Compound  Case  Functional  R(Ga-Ge) in the transition-state geometry, new bond [Å]  R(C-H) in the transition-state geometry, new bond [Å]  d(Ga–C) at the TS (bond cleaved) [Å]  d(Ge–H) at the TS (bond cleaved) [Å]  Lower bound on ν_imag at the transition state [cm^-1]
hydrogen-terminated Ge(111) surface  reaction Ga(CH3)3(g) + H* → Ga(CH3)2* + CH4(g) (exchange with a surface group; the two bonds swap partners) at a surface Ge atom, 1.25 nm² surface cell  r2SCAN+rVV10  2.82  1.62  2.15  1.86  1016